Computed values

At the PBE+D3(BJ) level, Bi2TeSe (No. 156) (under biaxial strain of +1% in the (0001) plane) shows an atomic volume of 31.5 Å^3/atom.